First-principles data

DFT (PBE) predicts that the PdCo$_{2}$Fe$_{3}$(100) surface (space group Cmmm) (8.0 Å thick) has a surface energy of 1.93 J/m2. DFT (PBEsol) gives GeSi3 (space group P2/m) a calculated energy gap between occupied and unoccupied states of 0.112 eV. DFT (PBE) gives the AlOs$_{2}$Ta(110) surface (space group Fm$\bar{3}$m) (8.7 Å thick) an E$_{vac}$ − E$_{F}$ of 4.72 eV. DFT (PBEsol) predicts that HfTa2C3 (space group P-3m1) has a V/N of 11.3 Å3/atom. DFT (PBEsol) predicts that the orthorhombic osmium diboride(100) surface (space group Pmmn) (5.7 Å thick) has a density of states within about 0.2 eV of the Fermi energy of 0.340 states/eV per atom. DFT (PBE) gives the (100) surface of BaTeS2 (space group P-421m) (7.2 Å film) a CBM depth below vacuum of 3.97 eV. DFT (PBEsol) predicts that titanium orthosilicate (TiSiO$_{4}$) (space group F$\bar{4}$3m) has a V/N of 20.6 Å3/atom. DFT (PBE) predicts that a neutral Ta vacancy (VTa) (site 2 of 2) in Ta$_{2}$AgLiO$_{6}$ (space group R3) (40-atom supercell, referenced to the pure elements) has a formation energy E$_{f}$ of 13.20 eV. DFT (PBEsol) gives a neutral P vacancy (site 6 of 6) in TaNbP2 (space group Cm) (36-atom cell, from the pure elements) a formation energy E$_{f}$ of 4.51 eV. DFT (r2SCAN) gives ScF3 (space group Pm-3m) a calculated largest E$_{g}$ near the Fermi energy of 6.967 eV and a calculated energy gap between occupied and unoccupied states of 6.967 eV. DFT (PBEsol) predicts that a neutral Mg vacancy (VMg) in magnesium aluminate (MgAl$_{2}$O$_{4}$) (space group Imma) (supercell of 28 atoms) (remark: doubtful) has a total magnetization of the cell of 1.998 Bohr magnetons. DFT-LDA predicts that the CrB-type nickel monoboride(001) surface (10.4 Å thick) has an E$_{vac}$ − E$_{F}$ of 5.43 eV. DFT (PBE) predicts that Sn$_{3}$Ge$_{8}$Si$_{3}$ (space group Cm) has a V/N of 25.5 Å3/atom. revPBE gives the CuPt-ordered InP$_{0.5}$As$_{0.5}$(11$\bar{2}$0) surface (space group R3m) (10.6 Å thick) (remark: doubtful: it includes the strain energy of another functional's geometry) a surface energy of 0.41 J/m2. DFT (PBE) gives V substituting for Ti in Ti2HfCN2 (space group P-3m1) (1 in 8) a density of states within about 0.4 eV of the Fermi energy of 0.324 states/eV per atom. DFT (PBEsol) predicts that the (11-20) surface of Cd5S4Se (space group R3m) (6.2 Å film) has an ionization potential (IP) of 5.82 eV. DFT-LDA gives the (100) surface of ScZr3Si4 (space group Imm2) (3.8 Å film) (remark: doubtful: it includes the strain energy of another functional's geometry) a surface energy of 2.57 J/m2. MACE-MPA-0 (machine-learned potential) gives a neutral Pb vacancy (VPb) (site 2 of 2) in PZT 50/50 (Pb$_{2}$ZrTiO$_{6}$) (space group P4mm) (30-atom supercell, referenced to the pure elements) a formation energy E$_{f}$ of 3.60 eV. PET-MAD-S 1.6 (machine-learned potential) predicts that a 2D sheet of zirconium ditelluride (ZrTe$_{2}$) (space group P$\bar{3}$m1) (thickness 1 layer) (remark: doubtful: it includes the strain energy of another functional's geometry) has a ΔH$_{f}$ of -1.04 eV atom⁻¹. DFT (PBEsol) predicts that neutral antisite Ge on the Zr sublattice (Ge$_\text{Zr}$) (5-fold site) in V$_{2}$Zr$_{2}$GeSi (space group P4mm) (supercell of 24 atoms) has an average outward displacement of the defect's nearest neighbors of 0.028 Å and a largest displacement magnitude among host-lattice atoms of 0.178 Å. PBE+D3(BJ) gives a neutral native S interstitial (S$_\text{i}$) in SnNbS$_{2}$Se$_{2}$ (space group P3m1) (24-atom supercell, referenced to the pure elements) a formation energy E$_{f}$ of 0.94 eV. rev-vdW-DF2 gives the (10-10) surface of alpha-Ta2C (space group P-3m1) (13.4 Å film) a density of states within about 0.2 eV of the Fermi energy of 0.638 states/eV per atom. DFT (PBE) gives the CdMg$_{5}$O$_{6}$(100) surface (space group C2/m) (13.9 Å thick) an ionization potential (IP) of 4.42 eV. HSE03 predicts that a C-on-N substitution (CN) (next to 1 Al and 4 Sc) in Al$_{2}$ScN$_{3}$ (space group P$\bar{3}$m1) (site fraction 1/18) (remark: doubtful) has a total magnetization of the cell of 1 Bohr magnetons. DFT (PBE) predicts that the Sb$_{2}$SeTe$_{2}$(010) surface (space group C2/m) (6.3 Å thick) has a CBM depth below vacuum of 4.07 eV. Stillinger-Weber (force field) gives HgCd$_{5}$S$_{3}$Se$_{3}$ (space group Pm) a V/N of 26.3 Å3/atom. DFT (r2SCAN) predicts that the Mo$_{2}$WTa(010) surface (space group Cmm2) (4.6 Å thick) has a density of states within about 0.2 eV of the Fermi energy of 0.981 states/eV per atom. DFT (PBE) predicts that a neutral Si vacancy (VSi) (site 1 of 4) in GeSi$_{4}$C$_{4}$Sn (space group P3m1) (supercell of 30 atoms) has a density of states within about 0.4 eV of the Fermi energy of 0.088 states/eV per atom. DFT (PBEsol) predicts that an In-on-Ge substitution (InGe) (site 2 of 2) in alpha-calcium digermanide (site fraction 1/16) has a lattice parameter a of 4.036 Å, a unit cell dimension c of 9.997 Å, a mean distance between the dopant and its 3 nearest neighbours of 2.635 Å and a volumetric strain based on volume per atom of 1.613 %. PBEsol+D3(BJ) predicts that a neutral Zn vacancy in Mg2ZnO3 (space group P-3m1) (24-atom cell) has a total magnetization of the cell of 2 Bohr magnetons and a largest local spin magnetic moment μ$_{spin}$ of 0.246 Bohr magnetons. PET-OMat-S+D3(BJ) (machine-learned potential) predicts that Ca$_{2}$BaNSb (space group P4/mmm) has a ΔH$_{f}$ of -1.00 eV atom⁻¹. DFT (PBE) gives a neutral O vacancy (next to 2 Mg and 4 Zn) in Mg3Zn2O5 (space group C2/m) (30-atom cell, from the pure elements) a formation energy E$_{f}$ of 4.69 eV.